Compound & Space group & System & Functional & Result & measured \\
\hline
Zn$_{3}$Cd$_{2}$O$_{5}$ & R3m, rhombohedral & - & HSE06 & calculated E$_{g}$ 1.20 eV & Cd0.4Zn0.6O (alloy, wurtzite, P63mc): optical gap 2.95 eV (direct, electrodeposited polycrystalline film, optical transmission) \\
zinc-blende beryllium sulphide & F$\bar{4}$3m, cubic & -1% isotropic strain within the (110) plane & PBEsol & minimum optical phonon frequency ω$_{min}$ at the Γ point (imaginary modes negative) 581.5 cm^-1; average lattice thermal conductivity at room temperature 201.2 W m-1 K-1; isotropic average of the lattice thermal conductivity tensor at room temperature in the absence of isotopic disorder 225.6 W m-1 K-1 & - \\
CoSb2-type iridium dinitride & - & -1.2% [010] uniaxial strain & PBEsol & V/N 9.0 A^3/atom & - \\
CaHfN2 & P4/nmm & - & PET-OMat-S (machine-learned potential) & minimum optical phonon frequency ω$_{min}$ at the Γ point (imaginary modes negative) -39.77 cm^-1 & - \\